Computed values

Formula  Space group  Case  Method  Computed Eg [eV]
monoclinic Cu3In2AlO6  C2/m, No. 12  uniaxial strain ε = +4.5% along [001]  GLLB-SC  1.78
SbFeO3  P4mm  -  HSEsol  2.64